Calculated properties

Compound & Symmetry & Case & expt. & Theory & Remark & Result \\
\hline
rhombohedral Ge2C3 & R3m & - & - & PET-MAD-S 1.6 (machine-learned potential) & without LO-TO splitting & top optical phonon 1016 cm⁻¹ \\
orthorhombic TiGaSi & Cmcm & - & - & PET-OMAD-S (machine-learned potential) & without LO-TO splitting & top optical phonon 407 cm⁻¹ \\
tetragonal Ba2PoTe & P4/mmm & - & - & r2SCAN+D4 & - & mean electronic relative permittivity 5.685; long-wavelength refractive index (mean over directions) 2.384 \\
tetragonal Zn2Mg3Te5 & I-4m2 & - & - & r²SCAN & - & density 4.415 g/cm³; mean distance to the nearest neighbour 2.719 Å; lattice constant a 4.457 Å; lattice constant c 31.88 Å; mean distance from the Mg site to its 4 nearest neighbours 2.784 Å \\
tetragonal Y6Zn2AlIn3 & I4mm & - & - & HSE06 & - & energy of formation -0.53 eV per atom \\
Mn2As & P4/nmm & +2% uniaxial strain along [100] & unstrained Mn2As (Cu2Sb (C38) type, P4/nmm): ordered moment = 3.7 μB (for Mn, 298 K, A site, neutron diffraction) & HSE06 & - & density of states within about 0.2 eV of the Fermi level 0.195 states/eV per atom; spin polarisation near the Fermi level -17.50 %; largest spin moment on one atom 4.452 μB; energy relative to the unstrained cell 2.366 meV/atom; uniaxial stress, positive in tension 2.054 GPa \\
1T-hafnium diselenide & P-3m1 & uniaxially strained by +1.6% along [1-100] & - & r2SCAN+D3(BJ) & without LO-TO splitting & top optical phonon 218 cm⁻¹ \\
monoclinic Au2AgCoIn2 & C2 & - & - & PBEsol & not the ground state & lowest optical phonon at the zone centre (negative if imaginary) 28.05 cm⁻¹ \\
orthorhombic copper germanium sulfide & Cmc2_1 & - & - & r²SCAN & without LO-TO splitting & top optical phonon 404 cm⁻¹ \\
orthorhombic BaCaSnSb2 & Cmc2_1 & - & - & r²SCAN & - & volume 35.9 Å³ per atom \\
trigonal Mo3SSe3Te2 & P3m1 & - & - & r2SCAN-L & - & density of states within about 0.2 eV of the Fermi level 0.344 states/eV per atom \\
In4Ga2P3Bi3 & Pmm2 & - & - & HISS & - & volume 28.8 Å³ per atom \\
tetragonal Mg3ZnSe4 & I-42m & - & - & r²SCAN & - & density 3.714 g/cm³; mean distance to the nearest neighbour 2.509 Å; lattice constant a 5.881 Å; lattice constant c 11.74 Å; mean distance from the Mg site to its 4 nearest neighbours 2.571 Å \\
ScInPbI6 & P312 & - & - & PBEsol & - & energy of formation -1.04 eV per atom \\
Heusler TiCo2Ge & - & lattice parameters set to TiCo2Si values & - & HSE06 & without LO-TO splitting & top optical phonon 282 cm⁻¹ \\
tetragonal MgZrAg & P4/nmm & - & - & r²SCAN & - & calculated band gap 0.00 eV \\
monoclinic Ga3AlSb3As & Cm & - & - & MACE-MPA-0 (machine-learned potential) & - & transverse speed of sound in a polycrystal 2.322 km/s; elastic Debye temperature 253.1 K \\
In2AlGaP3As & Cm & +1% biaxial strain in the (010) plane & - & r²SCAN & - & volume 23.9 Å³ per atom \\
tetragonal Sc2HfLi & P4/mmm & - & - & PBEsol & without LO-TO splitting & top optical phonon 319 cm⁻¹ \\
trigonal Ta4TiC2N3 & P3m1 & - & - & PBEsol & without LO-TO splitting & top optical phonon 688 cm⁻¹ \\
tetragonal Ba2SrRuO6 & I4/m & (001)-plane biaxial strain: -1% & - & r²SCAN & not the ground state & lowest optical phonon at the zone centre (negative if imaginary) 66.03 cm⁻¹ \\
Cu3AgCl4 & I-42m & -0.8% biaxial strain in the (001) plane & - & PBEsol & without LO-TO splitting & top optical phonon 253 cm⁻¹ \\
tetragonal WPt2Ni & I4/mmm & - & - & PET-OMat-S (machine-learned potential) & - & shear modulus (Hill average) 96.47 GPa; Young's modulus (Hill average) 257.6 GPa; elastic constant C11 330.0 GPa; elastic constant C12 239.1 GPa; elastic constant C13 212.9 GPa; elastic constant C33 358.2 GPa \\
monoclinic Ge2BiGaSe5 & Cm & lattice parameters set to Ge2BiSbSe5 values & - & HSE06 & - & calculated band gap 1.11 eV \\
tetragonal Al3P2As & P-4m2 & - & - & AM05 & - & mean electron mass 0.31 electron masses \\
cubic Ta3Sn & Pm-3n & - & - & TPSS & - & density of states within about 0.2 eV of the Fermi level 1.203 states/eV per atom \\
tetragonal Ca2SnGeAs4 & I-4 & - & - & PBEsol & - & mean electron mass 1.77 electron masses \\
tetragonal MgTl2SiTe4 & I-42m & uniaxially strained by -3% along [100] & - & PBEsol & - & volume 29.8 Å³ per atom \\
monoclinic K2LiF3 & C2/c & - & - & HSE06+BSE & - & binding energy of the lowest direct exciton 1.738 eV; energy of the lowest bright exciton 6.035 eV; refractive index at 589 nm with excitons 1.468 \\
monoclinic Pb5ZnSe6 & C2/m & - & - & LDA & doubtful: it includes the strain energy of another functional's geometry & energy of formation -0.46 eV per atom \\
monoclinic ZrTiN2 & C2/m & - & - & HISS & - & calculated band gap 0.00 eV \\
tetragonal Rh3AuZn2 & P4/mmm & - & - & HISS & - & density of states within about 0.4 eV of the Fermi level 0.478 states/eV per atom \\